DFT results

DFT (r2SCAN) gives C1 Hf1 Te1 Zr1 (P63mc, no. 186) a mean Bader charge on hafnium atoms of 1.75 e, a mean Bader charge on zirconium atoms of 1.66 e, a mean Bader charge on carbon atoms of -2.25 e and a mean Bader charge on tellurium atoms of -1.16 e. DFT (r2SCAN) predicts that Co2 La1 Y1 (Pmc21, no. 26) has a nearest-neighbour Co–Co distance of 2.24 Å, an Y–Co nearest-neighbor distance of 2.84 Å and a La–Co nearest-neighbor distance of 3.04 Å. r2SCAN+rVV10 predicts that Rb1 Se2 Tb1 (R-3m, no. 166) has a shear modulus μ of 26.0 GPa, a Young's modulus (Y) of 64.7 GPa, a Poisson's ratio σ of 0.24, a density of 5.52 g/cm³, an inverse volume compressibility of 41.8 GPa and an elastic anisotropy index Aᵁ of 0.71. DFT (r2SCAN) predicts that Ba4 O9 Ta2 (P-3c1, no. 165) has a hole effective mass in the ab plane of 5.0 m_e. DFT (r2SCAN) predicts that In1 Nb1 Ti2 (Cmcm, no. 63) has a ⟨V_Bader⟩(Ti) of 12.8 Å³, a ⟨V_Bader⟩(Nb) of 21.9 Å³ and a ⟨V_Bader⟩(In) of 24.9 Å³. DFT (r2SCAN) gives IrPS (Pca21) a computed lowest direct bandgap of 2.68 eV and a computed E_gap with SO coupling of 1.83 eV. hybrid DFT (HSE06) predicts that Pd2 Se1 Te2 (P21/m, no. 11) has a computed band gap of 0.00 eV. r2SCAN shifted to the HSE06 gap + spin-orbit coupling predicts that Bi2 Na3 Sc1 Se6 (C2/m, no. 12) has a computed energy difference ΔE (absorption onset minus band gap) of 0.31 eV, a threshold energy for direct absorption of 10 per micrometer of 2.05 eV, an α_dir(589 nm) of 18 per μm and an ideal solar cell efficiency for a 0.5 μm thick absorber with direct absorption only of 19.6 %. DFT (r2SCAN) gives Ho2(C2O4)(HPO3)2·4H2O (P-1) a stiffness coefficient c11 of 124 GPa, a stiffness coefficient c12 of 29.0 GPa, a stiffness coefficient c13 of 28.9 GPa, a stiffness coefficient c22 of 130 GPa, a stiffness coefficient c23 of 32.9 GPa and a stiffness coefficient c33 of 79.4 GPa. DFT (r2SCAN) gives Mg2Pd2In3 (C2/m) a shear modulus μ of 30.7 GPa, a Young's modulus (Y) of 81.3 GPa, a Poisson's ratio σ of 0.32, a density of 7.08 g/cm³, an inverse volume compressibility of 76.2 GPa and an elastic anisotropy index Aᵁ of 0.70. DFT (r2SCAN) predicts that Tl2V8O21 (C2/m) has a Tl 6s PDOS per atom integrated over occupied states of 1.8, a normalized first moment of the occupied Tl 6s projected density of states about the VBM of -2.11 eV, a Tl 6p PDOS per atom integrated over occupied states of 0.5, a normalized first moment of the occupied Tl 6p projected density of states about the VBM of -3.28 eV, a V 3d PDOS per atom integrated over occupied states of 2.9 and a normalized first moment of the occupied V 3d projected density of states about the VBM of -3.52 eV. DFT (r2SCAN) gives C1 In2 O1 Y6 (Fm-3m, no. 225) a real relative permittivity (n² − k²) at 633 nm of 6.8 and an imaginary relative permittivity (2nk) at 633 nm of 25. DFT (r2SCAN) predicts that Bi1 S1 Ti2 (R3m, no. 160) has a PDOS(E_F) of titanium 3d orbitals per eV per atom of Ti of 1.31, a PDOS(E_F) of bismuth 6s orbitals per eV per atom of Bi of 0.028, a PDOS(E_F) of bismuth 6p orbitals per eV per atom of Bi of 0.16 and a PDOS(E_F) of sulfur 3p orbitals per eV per atom of S of 0.049. r2SCAN+rVV10 predicts that As1 Sb4 Te7 (P-3m1, no. 164) has a resistivity–mean free path product along the worst axis of 72.2 ×10⁻¹⁶ Ω m². hybrid DFT (HSE06) gives Br6 K2 Rb1 Tl1 (R3, no. 146) a computed band gap of 2.92 eV. r2SCAN+U gives Co2 F6 Ni1 (P42/mnm, no. 136) a computed band gap of 3.92 eV.